DFT results

- tetragonal (P42/nmc) ZrO2 with Ce on 12.5% of the cation sites, the dopants occupying adjacent cation planes in turn, normal to the b axis of the polar phase, no external stress, supercell composition Zr28Ce4O64: HSE06 on r2SCAN+rVV10 geometries (remark: not checked against measurements) calculated band gap Eg (counting any defect levels) 4.12 eV
- a-In–Ga–Zn–O with cation ratio In:Ga:Zn = 1:1:2, Ga atom (bonded to 4 O at 1.83 to 1.88 Å), non-defective cell, melt-quench realization 6: r2SCAN meta-GGA (remark: such values missed their lab check; a learned potential made the glass) ⁷¹Ga C_Q -11.0 MHz, EFG asymmetry parameter η 0.82
- the transition state of the gas-phase reaction WCl5 + cyclo[OSiH2OSiH2] → W(OSiH2OSiH2Cl)Cl4, doublet path; second reactant: a molecular model of a siloxane ring of two Si; surface modeled: silica: ωB97X-D3(BJ) d(Si–Cl) of the forming bond 2.31 Å, BO_Mayer(Si–Cl) of the forming bond 0.67
- a-In–Ga–Zn–O with cation ratio In:Ga:Zn = 4:2:3, O atom (bonded to 2 In and 1 Zn at 2.06 to 2.14 Å), non-defective cell, melt-quench realization 2: HSE06 on r2SCAN geometries (remark: such values missed their lab check; a learned potential made the glass) C_Q(¹⁷O) 4.92 MHz
- Mg/Si co-substituted wurtzite GaN with cation-site fractions of 8.33% Mg and 8.33% Si, fully relaxed, single Ga40Mg4Si4N48 SQS: DFT (PBEsol) (remark: not checked against measurements) lattice parameter a 3.176 Å, c 5.172 Å
- clean Ge(001)-2×1, neutral C atom on Ge's site, 1.28 nm² cell: rev-vdW-DF2//r2SCAN+rVV10 (remark: r2SCAN+rVV10 missed its lab check) ΔE(9→6), negative when favorable -0.08 eV
- gaseous NbCl5(AsH3), name: (arsine)pentachloroniobium: ωB97X-D3(BJ) ∠(Cl–Nb–Cl)_max 161 °
- a-In–Ga–Zn–O with cation ratio In:Ga:Zn = 1:3:2, O atom (of a hydroxyl; neighbours Zn at 1.96 Å (which has 4 O), In at 2.11 Å (6 O); H at 0.985 Å; 0.98 Å from the defect) at an O vacancy holding two H (charge +2; as one H on metal and a hydroxyl; the missing O was bonded to 2 Ga and 1 Zn; nearest metals Ga at 1.7 Å, Zn at 1.9 Å, Ga at 2.5 Å, Ga at 3.1 Å and In at 3.5 Å): LAK on r2SCAN geometries (remark: such values missed their lab check; a learned potential made the glass) C_Q(¹⁷O) -6.09 MHz, EFG asymmetry parameter η 0.68